| formula | symmetry | case | functional | remark | result |
|---|---|---|---|---|---|
| Au3Cu | Pm-3m | Mn substituting for Cu, 25% Mn | r²SCAN | - | density of states N(E) averaged over approximately EF ± 0.4 eV 0.295 states/eV per atom; spin polarisation of the electronic states near the Fermi level -10.12 %; total spin moment ms of the cell 4.779 Bohr magnetons; maximum local spin moment 4.468 Bohr magnetons |
| ScTiO | P4/nmm | W substituting for Ti, 1 in 8 | HSE12+SOC | - | density of states N(E) averaged over approximately EF ± 0.4 eV 0.356 states/eV per atom |
| Mo3Ni2N | P4132 | neutral Ni vacancy, 24-atom cell | r²SCAN | doubtful: the average over energy may be far from the value at the Fermi level itself, and can even change the other way | density of states N(E) averaged over approximately EF ± 0.4 eV 0.637 states/eV per atom |
| cubic VMoMn4 | No. 216 | Co replacing Mn, 1 in every 16 substituted | r²SCAN | - | density of states N(E) averaged over approximately EF ± 0.4 eV 1.294 states/eV per atom |
| hexagonal Ti5Si3O | No. 193 | - | PBEsol | - | density of states N(E) averaged over approximately EF ± 0.4 eV 0.539 states/eV per atom; Hill-averaged shear modulus GH 125.7 GPa; aggregate Young's modulus Y (VRH) 304.2 GPa; elastic stiffness coefficient c11 355.0 GPa; elastic stiffness coefficient c12 106.6 GPa; elastic stiffness coefficient c13 85.92 GPa |
| orthorhombic Sc3InO2 | No. 59 | neutral In-on-Sc antisite (12-fold site), 24-atom supercell | r²SCAN | - | density of states N(E) averaged over approximately EF ± 0.4 eV 0.290 states/eV per atom |
| V4N3 | I4/mmm | Ti substituting for V (5-fold site), 1 in 20 | r2SCAN+rVV10 | - | density of states N(E) averaged over approximately EF ± 0.4 eV 0.594 states/eV per atom |
| tetragonal Mg8In | No. 139 | neutral interstitial N, 27-atom supercell | LDA | - | density of states N(E) averaged over approximately EF ± 0.4 eV 0.416 states/eV per atom |